Computed values

GaP with 2×10¹³ cm⁻³ Be at +0.55% strain; effective-mass theory with HSE06 parameters and dopant level, in ionisation statistics; freeze-out temperature: 54.5 K